{"formula": "hexagonal lanthanum sesquioxide", "sg": "P-3m1", "case": "La vacancy neighboring N on the O site (V_La–N_O), charge +1, spin 1/2, on the O site with 4 La at a mean 2.39 Å, about C1 symmetry, nucleus: La with 7 O at 2.35 to 2.61 Å and 1 N at 2.96 Å, 2.96 Å from the atom with the most spin", "xc": "DD-PBE0 on HSE06 geometries", "remark": "the isotropic part lacks core polarization", "isotropic ¹³⁹La hyperfine coupling a [MHz]": 26.0, "axial ¹³⁹La hyperfine coupling b (A∥ = a + 2b) [MHz]": 1.73}